With PBEsol, we obtain for C<sub>5</sub>GePb<sub>5</sub>Sn [Cm] (+2% (001) biaxial strain) a strain-induced change in total energy of 8.574 meV/atom and a mean in-plane stress σ<sub>∥</sub> (positive = tensile) of 3.444 GPa.
Calculations on ordered In<sub>0.5</sub>Ga<sub>0.5</sub>P<sub>0.5</sub>Sb<sub>0.5</sub> [Cm] (uniaxial strain ∥ [001]: -1.6%) with LDA yield a calculated bandgap energy of 0.00 eV.
With PBE, we obtain for Tm2Ni2Sn [P4/mbm] a formation energy from the elements of -0.62 eV per atom.
With SevenNet-0 (machine-learned potential), we obtain for wurtzite AlAs [P63mc] (on the lattice of GaAs) a lowest optical phonon frequency at Γ (imaginary shown as negative) of 82.79 cm-1.